r²SCAN predicts that Ta at the Σ3 (110) twist grain boundary in bcc Mo (one solute atom per 0.84 nm²) (remark: this method missed its lab check) has a segregation energy from a substitutional site in bulk Mo (negative if bound) (most stable site) of 0.06 eV.